Simulation summary

When monoclinic Hg$_2$Zn$_4$S$_2$Te$_3$Se [Cm, No. 8] is calculated with GGA-PBEsol, the energy of mixing ΔE$_{mix}$ (reference states: HgZn$_2$SSe$_2$ and HgZn$_2$STe$_2$, both in space group P3m1) is 1.91 meV atom⁻¹.